We ran PBE0-D3(BJ)/SMD//B3LYP-D4 on Si-Si scission by F⁻(aq) (Si model cluster: Si(SiH₃)₂(OH)-SiH₃) (6 extra explicit H2O, [etchant] = 1 M, associative alternative to the lowest pathway found) (remark: this method missed its lab check) and found that its Gibbs energy of activation at 25 °C taken as the largest increase from the reactants or any preceding minimum is 72.9 kJ mol⁻¹.
We ran RPBE on a vacancy on the Ta sublattice in ditantalum silicide [I4/mcm] (remark: the same calculation in r2SCAN missed its lab check on diffusion in compounds) and found that its activation energy for migration within the ab plane is 2.83 eV, its E_a for diffusion in the a–b plane, formation energy included, stoichiometric material at 300 °C is 5.31 eV, its c-axis migration barrier is 2.83 eV and its E_a of diffusion along [001], formation energy included, stoichiometric material at 300 °C is 5.31 eV.